crystal, space group, case, method, remark, result, observed
NiAs-type VP, -, -, DFT-PBE, -, "near-Fermi-level density of states (DOS, window half-width ≈ 0.2 eV) 0.600 states/eV per atom", -
orthorhombic PtPdGeSi (100), "Pmn2₁, no. 31", film 5.4 angstroms in thickness, DFT-PBEsol, -, surface energy γ 1.51 J m-2, -
rhombohedral Ba₃Al₃SiGe₂, "R32, no. 155", "substitutional Zn on the Si site (Zn_Si), 1 in every 4 substituted", DFT-PBE, -, length of lattice vector a 7.591 Å; lattice constant c 15.50 Å; mean distance between the dopant and its 3 nearest neighbours 2.506 Å; ΔV/V (per-atom volumes) 0.874 %, -
orthorhombic WMoTe₄, "Pmn2₁, no. 31", "two-dimensional (2D) nanosheet, 1-layer", DFT-r2SCAN, doubtful: it includes the strain energy of another functional's geometry, energy of cleavage -0.04 J m-2, -
tetragonal RbLaRu₂O₆, "P4/mmm, no. 123", "neutral vacancy on the O sublattice (V_O) (site 1 of 3), 30-atom simulation cell, with respect to the elemental phases", DFT-r2SCAN, doubtful: it includes the strain energy of another functional's geometry, defect formation enthalpy ΔHf 3.10 eV, -
rhombohedral InGaPSb (112̄0), "R3m, no. 160", film 8.6 angstroms in thickness, DFT-PBE, -, ionization energy 4.80 eV, -
Ni2Ge, P63/mmc, "Cd substituting for Ge, 16.7% Cd", DFT-PBE, -, length of lattice vector a 4.081 Å; lattice constant c 5.099 Å; mean distance between the dopant and its 11 nearest neighbours 2.642 Å; ΔV/V (per-atom volumes) 2.787 %, -
tetragonal NiAl₄ (110), "I4/m, no. 87", film 17.3 angstroms in thickness, DFT-PBEsol, -, surface energy γ 0.85 J m-2, -
ZrSeTe, P-3m1, "Cl substituting for Se, 1 in 8", DFT (LDA), -, "near-Fermi-level density of states (DOS, window half-width ≈ 0.4 eV) 0.309 states/eV per atom", -
tetragonal Pt₆GeSn, "P4/mmm, no. 123", -, DFT-PBE, -, volume 16.2 A^3/atom, -
monoclinic Ge₂SSe₃, "C2, no. 5", "substitutional Br on the Se site (Br_Se) (site 1 of 2), 1-in-18 doping, with +2% equibiaxial strain parallel to (100), a {001} plane of the underlying tetragonal lattice", DFT-PBE, -, length of lattice vector a 10.99 Å; lattice constant b 6.189 Å; lattice constant c 6.065 Å; mean distance between the dopant and its 2 nearest neighbours 2.566 Å; ΔV/V (per-atom volumes) 1.782 %, -
delta′-Ti₂N (001), "I4₁/amd, no. 141", film 8.9 angstroms in thickness, DFT-PBE, -, electron work function 3.55 eV, -
monoclinic VSnS₄, "C2/m, no. 12", "two-dimensional (2D) nanosheet, 2L", r²SCAN+D3(BJ), -, energy of cleavage 0.32 J m-2, -
Ti, Fm-3m, "(111) surface, 14.2 Å film", DFT-PBE, -, "near-Fermi-level density of states (DOS, window half-width ≈ 0.2 eV) 1.885 states/eV per atom", -
monoclinic MoAg (010), "P2₁/m, no. 11", film 10.2 angstroms in thickness, r²SCAN+SOC, -, "near-Fermi-level density of states (DOS, window half-width ≈ 0.2 eV) 0.604 states/eV per atom", -
orthorhombic CrVO4, Cmcm, -, PBEsol+U, -, theoretical gap between the highest occupied and lowest unoccupied levels 1.548 eV, -
cubic In₃GaP₄, "P4̄3m, no. 215", "neutral H at an interstitial site (Hᵢ), 32-atom simulation cell, with respect to the elemental phases", DFT (LDA), doubtful: it includes the strain energy of another functional's geometry, defect formation enthalpy ΔHf 1.24 eV, -
ScAl3N4, Cm, "(010) surface, 4.8 Å film", DFT-PBEsol, -, electron affinity χ 2.90 eV, -
rhombohedral PdPtTe₂ (112̄0), "R3m, no. 160", film 6.0 angstroms in thickness, PET-MAD-S 1.6 (machine-learned potential), -, surface energy γ 0.51 J m-2, -
orthorhombic In₂GaP₂As (100), "Imm2, no. 44", film 6.2 angstroms in thickness, HSE06@PBE, -, theoretical VBM–CBM gap 1.25 eV, -
tetragonal CaCo₂As₂ (101), "I4/mmm, no. 139", film 3.7 angstroms in thickness, DFT-PBE, -, mean nearest-neighbour (NN) spacing 2.381 Å; film thickness t from the outermost nuclear positions 3.211 Å; minimum atomic pair distance r_min 2.218 Å, -
trigonal MoN, "P3m1, no. 156", -, DFT-PBEsol, -, "near-Fermi-level density of states (DOS, window half-width ≈ 0.4 eV) 0.534 states/eV per atom", -
orthorhombic InAl₂P₃ (010), "Imm2, no. 44", film 17.8 angstroms in thickness, PBE+D3(BJ), -, ionization energy 5.58 eV, -
GeS, -, "substitutional Br on the S site (Br_S) in a sheet, 1 in every 16 substituted", DFT-PBEsol, doubtful: it includes the strain energy of another functional's geometry, ΔE_sub 0.76 eV, -
HfZr2AlC4, Pmmm, "Nb substituting for Zr, 12.5% Nb", DFT-r2SCAN, -, length of lattice vector a 3.255 Å; lattice constant b 4.598 Å; lattice constant c 6.481 Å; mean distance between the dopant and its 6 nearest neighbours 2.247 Å; ΔV/V (per-atom volumes) -1.290 %, -
Ce3HfO8, Pm-3m, -, HSEsol, doubtful: it includes the strain energy of another functional's geometry, excess enthalpy over a mechanical mixture of Fm3̄m CeO₂ and Fm3̄m HfO₂ 45.53 meV atom⁻¹, -
vacancy-ordered double perovskite Cs₂TeI₆, -, -, HSE06@PBE, -, theoretical largest energy gap near the Fermi level 2.041 eV; theoretical gap between the highest occupied and lowest unoccupied levels 2.041 eV, "optical gap 1.59 eV (approximate, UV-visible diffuse reflectance)"
CaHfAs2, R-3m, "neutral O interstitial, under -0.5% of biaxial strain in the (0001) plane ({111} on the underlying cubic axes), 28-atom cell, from the pure elements", DFT-PBE, -, defect formation enthalpy ΔHf -1.80 eV, -
rhombohedral Al₈C₄S₃O, "R3m, no. 160", -, DFT-HSE06, -, theoretical VBM–CBM gap 1.23 eV, -
ScInAl2N4, Pm, -, DFT-PBE, -, electron band mass 0.25 mₑ, -
tetragonal Al₃Sb₂P, "I4̄m2, no. 119", -, DFT-PBE, -, volume 26.8 A^3/atom, -
monoclinic HfSnSe₄, "C2/m, no. 12", "two-dimensional (2D) nanosheet, 1-layer", PBE+D3(BJ), -, energy of cleavage 0.38 J m-2, -